Calculated properties

According to r2SCAN, rock-salt lanthanum monoxide [Fm3̄m] has a volume per atom of 17.1 Å³/atom.
In experiments on PbBi4Te7 (P-3m1), the formation enthalpy is -223 kJ/mol. At the r2SCAN+rVV10 level, trigonal PbBi₄Te₇ [P3̄m1] shows a formation energy from the elements of -0.31 eV/atom.